DFT results

1. rhombohedral MgSnSSe in #160: DFT (PBE) (remark: doubtful: it includes the strain energy of another functional's geometry) E$_f$ -0.81 eV per atom
2. cubic BiSn in #225: PBE+D3(BJ) (remark: doubtful: the k-mesh, or the interpolation on it, may be too coarse) mean density of states in a window of roughly ±0.2 eV centred on E$_F$ 0.564 states/eV per atom, average Fermi velocity 13.00 10⁵ m/s
3. orthorhombic MnNiSSe in #26, -1% uniaxial deformation along [100]: DFT-LDA mean density of states in a window of roughly ±0.2 eV centred on E$_F$ 0.430 states/eV per atom, spin polarization P close to the Fermi level 76.16 %, maximum atom-resolved spin moment 3.598 Bohr magnetons
4. monoclinic Mg$_4$Zn$_3$O$_7$ in #8, -3% uniaxial deformation along [001]: SevenNet-l3i5 (machine-learned potential) volume per atom 9.7 Å^3/atom
5. monoclinic ScWMn$_{11}$ in #8: DFT (PBE) E$_f$ -0.01 eV per atom
6. NbMoCN in P3m1, P3m1 order with 62% unlike pairs: DFT (PBE) mean density of states in a window of roughly ±0.4 eV centred on E$_F$ 0.365 states/eV per atom, relative energy taking the P3m1 atomic ordering with 25% unlike-species pairs as zero 13.28 meV atom⁻¹
7. trigonal MoSSe in #156: DFT (PBE) (remark: doubtful: it includes the strain energy of another functional's geometry) E$_f$ -0.77 eV per atom
8. cubic Lu$_2$AgTl in #225, at 4.5 gigapascals: DFT (PBEsol) (remark: without LO-TO splitting) highest phonon wavenumber at q = 0 (without LO–TO splitting) 115 cm⁻¹
9. rhombohedral TiBiFe2O6 in #146: MACE-MPA-0 (machine-learned potential) (remark: without LO-TO splitting) highest phonon wavenumber at q = 0 (without LO–TO splitting) 609 cm⁻¹
10. tetragonal ordered InP$_{0.5}$As$_{0.5}$ in #115: DFT-LDA C$_{44}$ 40.44 GPa, Poisson's ratio from the Hill-averaged bulk and shear moduli 0.295, hardness (Vickers, empirical estimate) 4.627 GPa, longitudinal wave velocity of the polycrystalline aggregate 4.475 km/s, speed of sound (shear waves, polycrystal) 2.411 km/s, Debye temperature (elastic) 269.0 K
11. tetragonal ordered HfGe$_{0.5}$Si$_{0.5}$O$_4$ in #82, under biaxial strain of -1.5% in the (110) plane: HSE06@PBE calculated minimum direct band gap 6.545 eV
12. HfTaPd2Si4 in Pm, +2% biaxial strain in the (100) plane: DFT (PBE) mean density of states in a window of roughly ±0.2 eV centred on E$_F$ 0.303 states/eV per atom, strain energy per atom 7.895 meV atom⁻¹, mean biaxial stress (tension positive) 3.846 GPa
13. SiZrO4 in I-4m2, -2.4% biaxial strain in the (001) plane: DFT (PBE) lattice strain perpendicular to the (001) planes 2.318 %
14. tetragonal AlBN$_2$ in #115, under biaxial strain of +1% in the (110) plane: DFT (PBE) volume per atom 8.3 Å^3/atom
15. cubic Hf$_3$N$_4$ in #220: DFT (PBEsol) hole effective mass (harmonic mean over directions) 0.576 m0
16. hexagonal Ge$_3$As$_4$ in #176: MS2 (remark: doubtful) mean density of states in a window of roughly ±0.4 eV centred on E$_F$ 0.229 states/eV per atom
17. trigonal MgSnN$_2$ in #156: WC E$_f$ -0.32 eV per atom
18. tetragonal SnO$_2$ in #137, lattice fixed to that of ZrO$_2$: DFT (PBE) bulk modulus B$_0$ 182 GPa [lab value: unstrained SnO2 (cassiterite (rutile structure), P42/mnm): bulk modulus = 212.3 GPa (298 K, adiabatic)]
19. monoclinic CuC$_5$N$_3$H$_4$S in #4, under biaxial strain of -0.5% in the (001) plane: r2SCAN+D3(BJ) calculated bandgap 1.48 eV
20. monoclinic ordered ZnS$_{0.25}$Se$_{0.25}$Te$_{0.5}$ in #6, at 1.5 gigapascals: HSE06@PBE calculated minimum direct band gap 1.759 eV
21. rhombohedral Ti$_8$C$_5$ in #166: DFT (PBE) volume per atom 12.4 Å^3/atom
22. trigonal ordered Bi$_2$Se$_{0.75}$S$_{0.25}$ in #156: PET-OMAD-S (machine-learned potential) bulk modulus B$_0$ 46 GPa
23. VNb2TaO8 in Pm, +2.25% shear strain between [010] and [100]: DFT (PBEsol) mean density of states in a window of roughly ±0.4 eV centred on E$_F$ 0.486 states/eV per atom, spin polarization P close to the Fermi level 34.51 %, maximum atom-resolved spin moment 1.771 Bohr magnetons, strain energy per atom 1.652 meV atom⁻¹, stress in shear 2.066 GPa
24. Ga4Se3S in P3m1: DFT-LDA E$_f$ -0.61 eV per atom
25. trigonal Cd$_2$MnS$_2$Se in #156: DFT-LDA (remark: not the ground state; doubtful: it includes the strain energy of another functional's geometry) E$_f$ -0.44 eV per atom
26. rhombohedral ordered Ge$_{0.2}$Si$_{0.8}$ in #160, under biaxial strain of +1% in the (10$\bar{1}$0) plane: mBJ hole effective mass (harmonic mean over directions) 0.232 m0
27. tetragonal Cs$_2$RbCoF$_5$ in #127: r2SCAN meta-GGA maximum atom-resolved spin moment 2.710 Bohr magnetons
28. tetragonal ZnO in #136, under biaxial strain of +1% in the (001) plane: revPBE calculated bandgap 0.81 eV [lab value: unstrained ZnO (hexagonal, P63mc): band gap = 3.35 eV]
29. Ge3SiO8 in P2, +1% biaxial strain in the (001) plane: r2SCAN meta-GGA maximum first-shell Ge–neighbour separation r$_{max}$ 1.984 Å, lattice strain perpendicular to the (001) planes -0.618 %
30. SiZr2GeO8 in P-4m2: DFT (PBE) (remark: doubtful) hole effective mass (harmonic mean over directions) 3.202 m0
31. monoclinic Sc$_2$GaIn$_3$N$_6$ in #8: DFT (PBEsol) volume per atom 11.7 Å^3/atom
32. trigonal NbMoS$_3$Se in #156: r2SCAN+D3(BJ) volume per atom 19.3 Å^3/atom